First-principles data

Q: What does DFT-r2SCAN give for MgPdPt<sub>2</sub> [P4/mmm]?
A: The formation energy per atom is -0.6 eV atom⁻¹.